Calculated properties

Ga2Al2As3Sb in #156, Si substitutional on Al (site 2 of 2), 1 in every 8 substituted
functional: vdW-DF3-opt1
remark: doubtful: it includes the strain energy of another functional's geometry
substitution energy E_sub: 1.66 eV

HfCoSi in #62, (010) facet, thickness t = 3.8 Å
functional: r2SCAN+rVV10
calculated VBM–CBM gap: 0.00 eV

In2Ga5P2As5 in #1, Al substitutional on In (next to 4 As), 1 in every 4 substituted
functional: HSE06
calculated largest spacing between adjacent energy levels near the Fermi level: 1.539 eV
calculated ε(lowest unoccupied) − ε(highest occupied): 1.539 eV

CaSc2Pd2 in #127, neutral vacant Ca site, 30-atom supercell, referenced to the pure elements
functional: MACE-MPA-0 (machine-learned potential)
formation enthalpy: 1.02 eV

Zr2Ti2BiSb in #107
functional: r2SCAN
DOS within ~0.2 eV of E_F: 0.622 states/eV per atom

ScIrGa in #62
functional: HISS
DOS within ~0.4 eV of E_F: 0.387 states/eV per atom

Ge2Si3 in I-4m2, neutral Si interstitial, 30-atom cell, Ge-rich
functional: TPSS
remark: doubtful: it includes the strain energy of another functional's geometry
formation enthalpy: 3.54 eV

SnGe3 in Pmm2, neutral Ge vacancy (next to 2 Ge and 2 Sn), 32-atom cell, Sn-rich
functional: HSE06
remark: doubtful: it includes the strain energy of another functional's geometry
formation enthalpy: 1.90 eV

Ba2SrCl6 in Immm, La substituting for Sr, 1 in 4
functional: HISS
calculated largest spacing between adjacent energy levels near the Fermi level: 5.913 eV
calculated ε(lowest unoccupied) − ε(highest occupied): 1.278 eV
cell spin magnetic moment: 1 μB
maximum local spin moment: 0.479 μB

CaRhCoP2 in #119, (100) facet, thickness t = 3.9 Å
functional: PBEsol
vacuum work function: 3.98 eV

CdIn4As4Se in R3m, (11-20) surface, 4.3 Å film
functional: SOGGA
surface energy per unit area: 0.43 J/m^2

TiNbMoAl in #99, (110) facet, thickness t = 6.9 Å
functional: r2SCAN
DOS within ~0.2 eV of E_F: 0.863 states/eV per atom

YWO4 in #65, (010) facet, thickness t = 3.4 Å
functional: r2SCAN
DOS within ~0.2 eV of E_F: 0.515 states/eV per atom

high-pressure Ama2 LiBH4, Ge substitutional on B, 1 in every 8 substituted
functional: PBE0-1/3
calculated largest spacing between adjacent energy levels near the Fermi level: 3.206 eV
calculated ε(lowest unoccupied) − ε(highest occupied): 2.776 eV
cell spin magnetic moment: 1 μB
maximum local spin moment: 0.174 μB

Co5InAl4 in #123
functional: PBEsol
frequency of the lowest Γ-point optical mode (negative values denote imaginary frequencies): 88.14 cm⁻¹

Ta7WC4 in #6, Mo substitutional on Ta (site 5 of 7), 1 in every 14 substituted
functional: r2SCAN
cell parameter a: 5.368 Å
b: 3.101 Å
length of lattice vector c: 9.758 Å
average nearest-neighbor distance at the 3-coordinate dopant site: 2.163 Å
change in cell volume per atom: -0.604 %

W3S4TeSe in #44
functional: SG4
remark: doubtful: it includes the strain energy of another functional's geometry
ΔH_f: -0.66 eV atom⁻¹

CeIrIn5 in #123, Mn substitutional on Ir, 1 in every 4 substituted
functional: PET-OMat-S (machine-learned potential)
substitution energy E_sub: 1.45 eV

PdNiTe in #62, (010) facet, thickness t = 5.6 Å
functional: LDA
calculated VBM–CBM gap: 0.00 eV

Co4Ni in #12, (100) facet, thickness t = 10.6 Å
functional: MS-PBEl
remark: doubtful: it includes the strain energy of another functional's geometry
surface energy per unit area: 2.56 J/m^2

Ag12SiGeS2O16 in #119
functional: MACE-MPA-0 (machine-learned potential)
incompressibility: 67 GPa

Zr6CuAs2, (10-10) film, about 13 Å thick (on the ordered crystal's own axes), with Nb for the outermost Zr
functional: HSE06
DOS within ~0.2 eV of E_F: 0.498 states/eV per atom
spin polarization P close to the Fermi level: 2.35 %
maximum local spin moment: 1.126 μB

2H-SnS2 in P-3m1, neutral Sn interstitial, 27-atom cell, S-rich
functional: LDA
formation enthalpy: 3.15 eV

Ba4La3YTe8 in #166
functional: HSE06
DOS within ~0.4 eV of E_F: 0.421 states/eV per atom

UMoN4 in #123
functional: OFR2
mean atomic volume: 10.9 Å3/atom

Ga3As2Sb in P-4m2, neutral As vacancy (site 3 of 3), 24-atom cell, from the pure elements
functional: r2SCAN+D3(BJ)
remark: doubtful: it includes the strain energy of another functional's geometry
formation enthalpy: 3.43 eV

Zn5S2SeTe2 in #8, (010) facet, thickness t = 8.1 Å
functional: HSE12
calculated VBM–CBM gap: 3.34 eV

TaNb4Si3 in #15, neutral Ta on the Nb site, 32-atom supercell, referenced to the pure elements
functional: SOGGA
remark: doubtful: it includes the strain energy of another functional's geometry
formation enthalpy: 0.15 eV

Zr4TiZn in #123
functional: r2SCAN
DOS within ~0.2 eV of E_F: 1.230 states/eV per atom

K3H2F in #71
functional: r2SCAN+rVV10
mean atomic volume: 20.5 Å3/atom

Ni3Fe in P4/mmm, (110) surface, 5.2 Å film
functional: HSE06
DOS within ~0.2 eV of E_F: 0.260 states/eV per atom
spin polarization P close to the Fermi level: -9.81 %
maximum local spin moment: 3.408 μB

A15 Nb3Al in Pm-3n, Sc substituting for Nb, 1 in 24
functional: r2SCAN
cell parameter a: 5.200 Å
average nearest-neighbor distance at the 14-coordinate dopant site: 3.069 Å
change in cell volume per atom: 0.989 %